Calculated properties

compound	symmetry	method	volume [Å³ per atom]
ordered AlSb<sub>0.25</sub>P<sub>0.75</sub>	P-43m	PBEsol	22.4